DFT results

crystal  space group  functional  remark  E_f [eV per atom]
RuPt  R-3m, no. 166  PET-OMat-S (machine-learned potential)  -  -0.01
LuAlH4F2  I4/mmm  r2SCAN+D4  doubtful: it includes the strain energy of another functional's geometry  -1.49